First-principles data

| Crystal | Space group | System | Theory | Remark | ¹⁷⁷Hf Fermi contact hyperfine interaction [MHz] | ¹⁷⁷Hf anisotropic hyperfine parameter b (A∥ = a + 2b) [MHz] |
|---|---|---|---|---|---|---|
| o-hafnium oxide | Pca2$_{1}$ | oxygen vacancy next to silicon at the hafnium position (VO–SiHf), charge -3, spin 1/2, on the O site with 3 Hf at a mean 2.10 Å, about C1 symmetry, nucleus: Hf with 7 O at 2.06 to 2.26 Å, 5.48 Å from the atom with the most spin | PBEsol on HSE06 geometries | hardly checked against measurements for such a metal; the electron may be partly the host's own; the orbital term is left out, and may be large; the isotropic part lacks core polarization | 24.0 | 0.72 |
| HZO | Pc | yttrium at the zirconium position next to aluminum at the hafnium position (YZr–AlHf), polar orthorhombic phase, Hf and Zr in alternate (001) planes, charge -1, spin 1/2, about C1 symmetry, nucleus: Hf with 7 O at 2.02 to 2.37 Å, 2.37 Å from the atom with the most spin | PBEsol on HSE06 geometries | this charge is never the stable one; the isotropic part lacks core polarization | -11.1 | -0.30 |